When DyCoO3 (space group Pnma) is calculated with r²SCAN+U, the mean Bader basin volume (Dy) is 12.4 Å³, the mean Bader basin volume (Co) is 7.1 Å³ and the mean Bader basin volume (O) is 10.5 Å³.
When BaCaAgAu (space group Amm2, orthorhombic) is calculated with r²SCAN, the mean Bader basin volume (Ba) is 29.7 Å³, the mean Bader basin volume (Ca) is 17.5 Å³, the mean Bader basin volume (Ag) is 35.1 Å³ and the mean Bader basin volume (Au) is 39.8 Å³.
We ran r²SCAN on LaCrMnC2 (space group I-4m2) and found that its mean Bader basin volume (La) is 20.2 Å³, its mean Bader basin volume (Cr) is 9.2 Å³, its mean Bader basin volume (Mn) is 9.8 Å³ and its mean Bader basin volume (C) is 13.3 Å³.
We ran r²SCAN on Ca2MgIr3Ga4 (space group P-4m2, tetragonal) and found that its mean Bader basin volume (Ca) is 13.4 Å³, its mean Bader basin volume (Mg) is 6.2 Å³, its mean Bader basin volume (Ir) is 28.1 Å³ and its mean Bader basin volume (Ga) is 17.3 Å³.
We ran r²SCAN on Ti5MoIn2 (space group I4/mmm, tetragonal) and found that its mean Bader basin volume (Ti) is 13.2 Å³, its mean Bader basin volume (Mo) is 26.2 Å³ and its mean Bader basin volume (In) is 25.0 Å³.
We ran r²SCAN on Ni2ZrIn (space group Pmma, orthorhombic) and found that its mean Bader basin volume (Ni) is 13.3 Å³, its mean Bader basin volume (Zr) is 15.3 Å³ and its mean Bader basin volume (In) is 22.9 Å³.
We ran r²SCAN on TlBiP2S7 (space group P21/c, monoclinic) and found that its mean Bader basin volume (Tl) is 32.2 Å³, its mean Bader basin volume (Bi) is 21.4 Å³, its mean Bader basin volume (P) is 10.3 Å³ and its mean Bader basin volume (S) is 28.8 Å³.
When MoAs2O7 (space group P21/c, monoclinic) is calculated with r²SCAN+U+rVV10, the mean Bader basin volume (Mo) is 9.4 Å³, the mean Bader basin volume (As) is 11.3 Å³ and the mean Bader basin volume (O) is 15.1 Å³.